Calculated properties

At the r2SCAN+D3(BJ) level, Ga2PbBr6 [R3] shows an incompressibility of 9 GPa.

At the r²SCAN level, the Nb_Ta defect in ZrTa4 [I4/m] (1 out of 20) shows a D(E) averaged from about 0.4 eV below to about 0.4 eV above EF of 1.286 states/eV per atom.

According to PBEsol+DMFT, the (11-20) surface plane of VCoSi [R-3m] (3.7 Å thick layer) (remark: doubtful: the result may owe much to the strain of another method's geometry) has a maximum dynamically screened moment of a d shell in the paramagnetic state of 0.711 μB, a largest instantaneous d-shell magnetic moment of 2.113 μB and a mass enhancement m*/m of 1.521.

According to r²SCAN, the neutral P_Ga defect (site 4 of 5) in Ga5AlNP5 [Pm] (24-atom cell, μi = μi(pure element)) has an E_form of 2.76 eV.

At the PET-OMAD-S+D3(BJ) (machine-learned potential) level, the (11-20) surface plane of ordered AlP0.25As0.25Sb0.5 [P3m1] (4.1 Å thick layer) shows a surface formation energy of 0.80 J/m2.

According to HSE06, the neutral V_Zn defect in ordered Mg2.5Zn0.5Ag [Pbam] (32-atom supercell) has a D(E) averaged from about 0.4 eV below to about 0.4 eV above EF of 0.265 states/eV per atom.

At the PBEsol level, a neutral S vacancy (next to 1 Ti and 2 Zr) in a sheet of Zr2TiS6 (27-atom cell) (remark: doubtful) shows a work function φ of 5.30 eV.

At the r²SCAN level, Ga19Sn2P15Sb6 [Cm] (middle one of the dopant pairs) shows a computed gap between the highest occupied and lowest unoccupied levels of 0.096 eV.

According to PET-OMAD-S (machine-learned potential), ordered Hf0.5Ti0.5V5 [C2/m] has a G_VRH of 26.46 GPa, a Young's modulus (Voigt–Reuss–Hill average) of 74.95 GPa, a frequency of the highest optical mode at Γ in the computed cell of 269.6 cm-1, a νH of 0.416, a vL (polycrystal) of 5.016 km s⁻¹ and a S-wave velocity of the polycrystalline material of 1.899 km s⁻¹.

At the PBEsol level, a (010) film of LaIrAl (about 8 Å thick (on the ordered crystal's own axes), with Sb for the outermost Al) shows a work function φ of 3.43 eV.

According to HSE06, the (110) surface of AgBO2 [I-42d] (4.9 Å film) has a computed bandgap energy of 3.04 eV.

According to PBEsol+SOC, Ti substituting for Ni in B2 NiAl [Pm-3m] (1 in 16) has a D(E) averaged from about 0.4 eV below to about 0.4 eV above EF of 0.549 states/eV per atom, a net μ_spin per cell of 1.335 μB, a largest local spin magnetic moment μ_spin of 0.618 μB and a highest atom-resolved orbital moment mL in absolute value of 0.004 μB.

According to PBEsol, the (001) surface plane of Tl2HgGeTe4 [I-42m] (10.5 Å thick layer) has a surface formation energy of 0.52 J/m2.

According to r²SCAN, the (001) surface plane of LaSn [Cmcm] (8.8 Å thick layer) has a D(E) averaged from about 0.2 eV below to about 0.2 eV above EF of 0.722 states/eV per atom.

According to rVV10, IrRhGe4 [I4_1/amd] has a D(E) averaged from about 0.4 eV below to about 0.4 eV above EF of 0.419 states/eV per atom.

At the PET-OMat-S (machine-learned potential) level, the (010) surface plane of Hf5Zr2N2 [C2/m] (4.4 Å thick layer) shows a surface formation energy of 1.41 J/m2.

According to r²SCAN, the (0001) surface plane of Mn [P6_3/mmc] (4.0 Å thick layer) has a work function φ of 4.92 eV. In the lab, Mn (I-43m) shows a work function of 3.8 eV (photoelectric).

At the HSE06 level, the (110) surface plane of Y4ZnAl3 [P4/mmm] (12.4 Å thick layer) shows a computed bandgap energy of 0.00 eV.

According to PBEsol+SOC, the Pb_Mn defect in YMn3Al4O12 [Im-3] (1 out of 6) (remark: not the ground state) has a largest local spin magnetic moment μ_spin of 3.666 μB and a highest atom-resolved orbital moment mL in absolute value of 0.023 μB.

At the HSE03 level, Zr5Zn [P4/mmm] shows a C33 of 115.0 GPa, a C44 of 67.49 GPa and a νH of 0.307.

According to DD-r2SCANH, the Ge_P defect in Li5PS [P4/mmm] (1 out of 8) (remark: doubtful) has a computed maximum gap around the Fermi energy of 1.514 eV, a net μ_spin per cell of 1 μB and a largest local spin magnetic moment μ_spin of 0.264 μB.

According to CHGNet 0.3.0 (machine-learned potential), the (001) surface plane of EuNiSi2 [Cmcm] (8.0 Å thick layer) (remark: not the ground state) has a surface formation energy of 0.84 J/m2.

At the r2SCAN+rVV10 level, the Cr_Mn defect (site 1 of 2) in Mn2FeTaO6 [R3] (1 out of 8) shows a net μ_spin per cell of 17 μB and a largest local spin magnetic moment μ_spin of 4.260 μB.

At the r2SCAN+SOC level, the neutral V_Rh defect in Ti2Ni-type Hf2Rh (24-site supercell, μ_Rh at the Rh-rich limit) (remark: doubtful: it includes the strain energy of another functional's geometry) shows an E_form of 3.39 eV.